Calculated properties

With DFT-PBEsol, we obtain for Pd5Zn3 intermetallic (Cmmm) a mass density of 10.78 g/cm³, a mean nearest-neighbour distance of 2.605 Å, a lattice parameter a of 6.843 Å, a b of 8.122 Å, a c-axis length of 4.035 Å and a ⟨d⟩ from the Pd site to its 12 NNs of 2.726 Å.
With HSE06+D3(BJ), we obtain for C14H14N4S6 (P-1) a calculated smallest valence-to-conduction band gap at the same k-point of 1.276 eV.
With TASK, we obtain for BaCu2InSe3S (Cm) a calculated bandgap energy of 0.00 eV.
Calculations on Mg2CdSe2Te (Cmc21) with LMBJ yield a calculated smallest valence-to-conduction band gap at the same k-point of 3.047 eV.
With r2SCAN+D3(BJ), we obtain for CTe2 (Cmce) (remark: doubtful: two programs disagree under rev-vdW-DF2) a mean atomic volume of 34.1 Å^3/atom.
With HSE06+BSE, we obtain for C10H24N2O4 (C2/m) an electron–hole binding energy of the lowest direct excitonic state of 3.546 eV.
With PBEsol+DMFT, we obtain for Ti2I5Br (Amm2) (+3% biaxial strain in the (001) plane) a largest long-lived d-shell local moment in the paramagnetic state of 0.755 μ_B, a maximum instantaneous local moment of a d shell of 1.552 μ_B and a quasiparticle mass renormalization of 1.957.
With DFT-r2SCAN, we obtain for rock-salt InTe (+2.4% uniaxial strain along [111], other dimensions held) a mean nearest-neighbour distance of 3.141 Å, a shortest In–neighbor distance in the first coordination shell of 3.141 Å and a largest In–ligand distance in the first coordination shell of 3.141 Å.
With PET-OMat-S (machine-learned potential), we obtain for Pt6AgAuZn4 intermetallic (I4/mmm) a B0 of 169 GPa.
Calculations on NbTa3C2 (niobium tantalum carbide) (C2/m) with DFT-PBEsol yield a mean atomic volume of 13.7 Å^3/atom.
With DFT-r2SCAN, we obtain for In3GaP4 (indium gallium phosphide) (Amm2) (+1.5% biaxial strain in the (001) plane) (remark: without LO-TO splitting) an ω_max(Γ) of 340 cm⁻¹.
With MACE-MPA-0 (machine-learned potential), we obtain for CrPt5P (chromium platinum phosphide) (P4/mmm) a B0 of 220 GPa.
With r2SCANh, we obtain for TlScO2 (thallium scandium oxide) (Ima2) a calculated smallest valence-to-conduction band gap at the same k-point of 3.833 eV.
Calculations on C30H18 (P21/c) with PBE0-1/3 yield a calculated smallest valence-to-conduction band gap at the same k-point of 4.519 eV.
With rev-vdW-DF2, we obtain for CdSe (P63/mmc) a G_VRH of 12.89 GPa, a polycrystalline Young's modulus (Hill) of 35.61 GPa and a Poisson's ratio (Hill) of 0.381. As measured, CdSe (P63mc) has a shear modulus of 15.3 GPa, a Young's modulus of 41 GPa (polycrystal, 298 K) and a Poisson's ratio of 0.37.
With PBEsol+DMFT, we obtain for Co4Ni5 intermetallic (I4/mmm) a largest long-lived d-shell local moment in the paramagnetic state of 0.967 μ_B, a maximum instantaneous local moment of a d shell of 1.658 μ_B and a quasiparticle mass renormalization of 2.357.
With MS1, we obtain for TaNb2MoS8 (tantalum niobium molybdenum sulfide) (P-6m2) a density of states N(E) averaged over approximately EF ± 0.4 eV of 0.509 states/eV per atom.
Calculations on Y4IrTe3 (yttrium iridium telluride) (I4/mmm) with DFT-r2SCAN yield a mass density of 6.894 g/cm³, a mean nearest-neighbour distance of 2.928 Å, a lattice parameter a of 8.574 Å and a c-axis length of 12.20 Å.
With DFT-HSE06, we obtain for Ba3SnO5 (barium tin oxide) (P-43m) a calculated bandgap energy of 2.63 eV.
With DFT-r2SCAN, we obtain for BaSrRh2O6 (barium strontium rhodium oxide) (P3m1) (+1.2% biaxial strain in the (0001) plane) a density of states N(E) averaged over approximately EF ± 0.2 eV of 0.575 states/eV per atom, an elastic strain energy of 1.766 meV per atom and an average in-plane stress (σxx + σyy)/2 (tensile > 0) of 1.909 GPa.
With DFT-r2SCAN, we obtain for Sn6NO (R-3) a mass density of 7.132 g/cm³, a mean nearest-neighbour distance of 2.438 Å, a lattice parameter a of 5.778 Å, a c-axis length of 17.93 Å and a ⟨d⟩ from the Sn site to its 2 NNs of 2.459 Å.
Calculations on PN2F5 (Immm) with DD-PBE0 yield a calculated bandgap energy of 13.81 eV.
Calculations on GdPdGe (gadolinium palladium germanide) (P-62m) with DFT-PBEsol yield an isotropic aggregate VS of 2.230 km/s and a Debye temperature (elastic) of 277.4 K.
With DFT (LDA), we obtain for C12H16NiO2S8 (P-1) (remark: doubtful) an average electron effective mass of 2.73 m_e.